[LDA] Ta3NbW2Mo2 (I4mm, no. 107) (remark: doubtful: it includes the strain energy of another functional's geometry): formation energy from the elements = -0.1 eV atom⁻¹
[MACE-MPA-0 (machine-learned potential)] MgRh2Al (P4/mmm, no. 123): B0 = 144 GPa
[r2SCAN] TiPdGe (Pnma): Debye temperature from elastic constants = 408.1 K
[optB88-vdW] Bi2STeI2 (P3m1, no. 156): calculated band gap = 1.1 eV